DFT results

Formula  Symmetry  Case  Method  Remark  Result
2×1 Si(001) surface (clean except at the reaction site)  -  band of the scissor of SiH2 bonded to Ge and Si (one mode per cell) at the reacting site before the step SiH2* → SiH* + H* (bridging neighbouring atoms of two dimers in one row (Si and Ge)), 2.4 nm² cell  GGA-PBEsol  -  band position (harmonic approximation) 853 1/cm
amorphous SiO2 with 4.1 OH per nm²  -  band of the antisymmetric deformation of CH3 bonded to N (mixed with the antisymmetric deformation of CH3 bonded to C; scissor of CH2 bonded to C and N; 6 modes per cell) at the reacting site after the step O-H* + Hf(NEtMe)4 → O-Hf(NEtMe)3* + HNEtMe, 1.5 nm² cell  rev-vdW-DF2  such values missed their lab check in r2SCAN+rVV10; one small patch, and a learned potential made the glass; the product may have lower forms  harmonic freq. (intensity-weighted avg.) 1426 1/cm
hydroxylated monoclinic HfO2(-111) slab carrying 2.3 bridging and 2.3 terminal OH groups per square nanometer  -  band of the bend of OH bonded to two Hf (the 3rd highest in wavenumber of 4 such; one mode per cell) at the reacting site after the step O-H* + WF6 → O-WF5* + HF, 1.3 nm² cell  rev-vdW-DF2  such values missed their lab check in r2SCAN+rVV10; the product may have lower forms; less sure, as it couples to atoms that were held  band position (harmonic approximation) 753 1/cm
rutile stannic oxide  -  O-site C (C(O)), charge +2, C1 symmetry, local vibrational mode: the 3rd highest of 3, mainly a stretch of Sn-C  r²SCAN  its lab check passed, but had no case like this; may lie within the host's longitudinal optical band  harmonic wavenumber ν̃ 786 1/cm
hydroxylated α-Al2O3(0001) (15.3 bridging OH/nm²)  -  band of the antisymmetric C-H stretch of CH3 bonded to Si (6 modes per cell) at the reacting site after the step O-H* + SiMe3(NMe2) → O-SiMe3* + HNMe2, 1.4 nm² cell  rev-vdW-DF2  such values missed their lab check in r2SCAN+rVV10; the product may have lower forms  harmonic freq. (intensity-weighted avg.) 3002 1/cm
beta-Si3N4  P63/m  B on Si's site next to C on Si's site, charge 0, C1 symmetry, local vibrational mode: the 5th highest of 5, in a phonon gap  r²SCAN  its lab check passed, but had no case like this; may lie within the host's longitudinal optical band  harmonic wavenumber ν̃ 754 1/cm; harmonic LVM frequency for ¹⁰B instead of ¹¹B at the defect B site 764 1/cm